With DFT-PBEsol, we obtain for tetragonal Ti4IrAg [P4/mmm] (under 4 GPa pressure) (remark: without LO-TO splitting) a highest zone-center phonon frequency of 352 cm-1.

With DFT-PBEsol, we obtain for Li2SiSe3 [Imm2] a lowest optical phonon at the zone centre (negative if imaginary) of 45.15 cm⁻¹.

Calculations on tetragonal CaCu2SiS4 [I-42m] with AK13 yield a mean electron effective mass of 1.31 m_e.

Calculations on orthorhombic Pt5NiSi3 [Amm2] with PET-OMat-S (machine-learned potential) (remark: without LO-TO splitting) yield a highest zone-center phonon frequency of 401 cm-1.

Calculations on orthorhombic ScZnRhO4 [Imma] (ε_biax = +0.75% in the (100) plane) with MACE-MPA-0 (machine-learned potential) yield an energy relative to the unstrained cell of 0.904 meV/atom and a mean in-plane stress, positive in tension of 1.635 GPa.

With DFT-PBEsol, we obtain for rhombohedral CaIn2SnO6 [R3] (under 9 GPa pressure) a volume of 12 Å³/atom.

Calculations on tetragonal NaZnAsO4 (sodium zinc arsenate) [I-4] with DFT (r2SCAN) (remark: doubtful: two programs disagree under PBEsol) yield a shortest distance from O to its first shell of neighbours of 1.693 Å and a longest distance from O to its first shell of neighbours of 1.693 Å.

With DFT-PBEsol, we obtain for orthorhombic Ta3Rh5 [Amm2] (using the Mo3Rh5 cell parameters) an electron-phonon coupling constant λ of 0.606 and an electrons' mean free path at 300 K of 3.772 nm.